Computed values

crystal, space group, case, method, result
Fe6Si, R-3m, -, PBEsol, softest optical mode frequency at q = 0 (negative if unstable) 183.1 1/cm
Ca3MgO, Pm-3m, -, HSE06, softest optical mode frequency at q = 0 (negative if unstable) 145.7 1/cm
ZrIrAl, P6̄2m, -, SevenNet-l3i5 (machine-learned potential), softest optical mode frequency at q = 0 (negative if unstable) 60.34 1/cm
Zn₄BiAs₂, P1, -, PET-OMat-S (machine-learned potential), softest optical mode frequency at q = 0 (negative if unstable) 19.26 1/cm
Cd2Nb2O7, C2/m, -, MACE-MPA-0 (machine-learned potential), softest optical mode frequency at q = 0 (negative if unstable) 52.89 1/cm
C₄H₁₂Br₄CuN₂, C2/c, at 9 GPa, HSE06+D3, softest optical mode frequency at q = 0 (negative if unstable) 44.47 1/cm
CoNi₂In₃, P3̄m1, -, PET-OMat-S (machine-learned potential), softest optical mode frequency at q = 0 (negative if unstable) 83.95 1/cm
Pt₁₆ZrBi, C2/m, -, PET-OMat-S (machine-learned potential), softest optical mode frequency at q = 0 (negative if unstable) 60.08 1/cm
La₂AuHgSi₂, P6̄m2, -, SevenNet-0 (machine-learned potential), softest optical mode frequency at q = 0 (negative if unstable) 42.91 1/cm
CaAuF5, P-1, -, r²SCAN, softest optical mode frequency at q = 0 (negative if unstable) 62.12 1/cm; average high-frequency dielectric constant 2.268; polarization-averaged long-wavelength refractive index 1.506
HgPb3Se2Te2, R3m, -, PET-MAD-S 1.6 (machine-learned potential), softest optical mode frequency at q = 0 (negative if unstable) 29.11 1/cm
C₁₃H₁₂N₂O₂, P1̄, at 1 GPa, r²SCAN+D3(BJ), softest optical mode frequency at q = 0 (negative if unstable) 54.72 1/cm